Computed values

Q: What does r2SCAN+rVV10 give for the band of the O-H stretch of hydrogen-bonded OH bonded to Si (the lower in wavenumber of 2 such; one mode per cell) at the reacting site after the step O-H* + Hf(MeCp)2Me(OMe) → O-Hf(MeCp)2(OMe)* + CH4 on hydroxylated (101) face of α-cristobalite SiO2 with 4.9 OH nm⁻² present as single silanols (in-plane cell area of 1.6 nm²) (remark: such values missed their lab check in r2SCAN+rVV10; the product may have lower forms)?
A: The harmonic vibrational frequency is 3461 1/cm and the harmonic frequency ω of the deuterated analog (D for H) is 2526 1/cm.

Task: estimate the RPBE at r2SCAN's lattice result for the complex formed by chlorine incorporated on the oxygen sublattice and a hydrogen interstitial defect in α-alumina (R-3c, No. 167) (charge 0, C1 symmetry, local vibrational mode: the 2nd highest of 3, a bend or wag of H across its bonds to Al and Al).
Answer: harmonic wavenumber for a supercell of 80 lattice sites with single-k-point sampling 1296 1/cm

Q: What does rev-vdW-DF2 give for the band of the Mo-Cl stretch of Cl bonded to Mo (mixed with the skeletal bend at Mo bonded to Cl, two O and Si; one mode per cell) at the reacting site after the step Si-H* + MoO2Cl2 → Si-MoO2Cl* + HCl on H-saturated Si(100)-2×1 (two H per dimer, one on each Si) (in-plane cell area of 1.2 nm²) (remark: the product may have lower forms)?
A: The harmonic vibrational frequency is 424 1/cm.

Q: What does PBEsol at r2SCAN's lattice give for the complex formed by carbon incorporated on the oxygen sublattice and carbon incorporated on the oxygen sublattice in monoclinic hafnium oxide (P21/c, No. 14) (charge -2, at a 4-fold site of O and a 3-fold site of O, C1 symmetry, local vibrational mode: the highest of 2, mainly a stretch of C-C) (remark: its lab check passed, but had no case like this)?
A: The harmonic frequency is 984 1/cm.

Task: estimate the HSE result for the complex formed by an oxygen interstitial defect and an oxygen interstitial defect in diamond-cubic germanium (Fd-3m, No. 227) (at the measured lattice, charge 0, Cs symmetry, local vibrational mode: the 2nd highest of 4, shared by the defect's O and O).
Answer: harmonic wavenumber for a supercell of 64 lattice sites with single-k-point sampling 781 1/cm

Q: What does RPBE at r2SCAN's lattice give for a hydrogen interstitial defect in β-silicon nitride (charge +1, C3 symmetry, local vibrational mode: the highest of 3, mainly a stretch of N-H) (remark: rough, as the stretch pulls hard on its neighbours)?
A: The harmonic frequency is 2334 1/cm.

Q: What does GGA-PBEsol give for the band of the Ge-H stretch of GeH bonded to three Si (mixed with the Ge-H stretch of GeH bonded to Ge and two Si; one mode per cell) on H-passivated Si0.5Ge0.5(100)-2×1 surface with one H atom per dimer atom (in-plane cell area of 1.2 nm²) (remark: one random arrangement of the alloy)?
A: The harmonic vibrational frequency is 2010 1/cm.

Task: estimate the PBEsol at r2SCAN's lattice result for the complex formed by boron incorporated on the silicon sublattice and a vacant carbon site in 4H-silicon carbide (P63mc, No. 186) (4H polytype, charge +1, C3v symmetry, local vibrational mode: the only one, mostly of atoms other than the defect's B, 2-fold degenerate, in a phonon gap) (remark: its lab check passed, but had no case like this).
Answer: harmonic frequency 684 1/cm